DFT results

Within DFT-HSE06, a (100) slab of ordered Cd0.2Zn0.8S0.2Se0.8 (space group I-4m2) (d_slab = 6.0 Å) is found to have a specific surface energy of 0.39 J/m2.
The (110) surface of TaCu2Al (space group P4/mmm) (8.1 Å film) was studied in optB88-vdW (remark: doubtful: it includes the strain energy of another functional's geometry), where its specific surface energy equals 1.99 J/m2.
Within DFT-PBEsol, a (11-20) slab of YLaAsSb (space group R3m) (d_slab = 6.5 Å) is found to have a specific surface energy of 1.22 J/m2.
The (100) surface of BaZn2AlSn (space group I4mm) (6.9 Å film) was studied in DFT-r2SCAN, where its specific surface energy equals 0.80 J/m2.
The (110) surface of TiTa4Nb5 (space group P4/mmm) (9.3 Å film) was studied in rev-vdW-DF2 (remark: doubtful: it includes the strain energy of another functional's geometry), where its specific surface energy equals 2.38 J/m2.
A (100) slab of Zn2Zr4S (space group C2/m) (d_slab = 13.3 Å) was studied in DFT-PBEsol, where its specific surface energy equals 1.97 J/m2.
A (10-10) slab of PtCo2Te6 (space group P-31m) (d_slab = 11.6 Å) was studied in BEEF-vdW (remark: doubtful: it includes the strain energy of another functional's geometry), where its specific surface energy equals 0.71 J/m2.
The (110) surface of Fe4ZnGa (space group C2/m) (10.5 Å film) was studied in DFT-r2SCAN, where its specific surface energy equals 2.37 J/m2.
Within DFT-r2SCAN, a (100) slab of Zn5Pd6Fe (space group C2/m) (d_slab = 19.6 Å) is found to have a specific surface energy of 1.34 J/m2.
A (101) slab of Al2BaGe2 (space group I4/mmm) (d_slab = 12.1 Å) was studied in SevenNet-l3i5 (machine-learned potential), where its specific surface energy equals 0.49 J/m2.
A (10-10) slab of ordered SrNi2Ge0.5Si0.5 (space group P-3m1) (d_slab = 3.5 Å) was studied in DFT-PBEsol, where its specific surface energy equals 1.65 J/m2.
A (100) slab of Ag4ScY (space group Cmmm) (d_slab = 10.2 Å) was studied in MACE-MPA-0 (machine-learned potential), where its specific surface energy equals 0.91 J/m2.